| Compound | Symmetry | Functional | Bulk modulus B [GPa] |
|---|---|---|---|
| AuAlTe2 | I-42d | r²SCAN+rVV10 | 59 |
| Np2C3 | I-43d | r²SCAN | 115 |
| MgHg7Te8 | F-43m | r²SCAN+rVV10 | 42 |
| Cu2SiTe3 | Cmc21 | r²SCAN+rVV10 | 61 |
| Fe5Co6Si | Immm | r²SCAN | 204 |
| Ca2Pt2Cu | Immm | r²SCAN | 92 |
| ScNiIrSi3 | I4/mmm | r²SCAN | 169 |
| Zr4GeTe5 | R-3m | r²SCAN+rVV10 | 39 |
| A15 Mo3Sn | Pm-3n | PBEsol | 236 |
| CaIn2Sb2 | P63/mmc | r²SCAN+rVV10 | 44 |
| FeCoB2 | P21/m | r²SCAN | 272 |
| Sc2(SeO3)3 | P63/m | r²SCAN+rVV10 | 26 |
| HgWN2 | P63/mmc | r²SCAN | 209 |
| ScS | P63/mmc | r²SCAN | 107 |
| Zr3Au2Al | Fd-3m | r²SCAN | 132 |
| Hf2Ni21B6 | Fm-3m | r²SCAN | 246 |